First-principles data

According to RPBE, the CdZn4SSe4 (1 0 0) surface (Imm2) (film thickness 6.0 Å) (remark: doubtful: it includes the strain energy of another functional's geometry) has a surface formation energy of 0.31 J/m².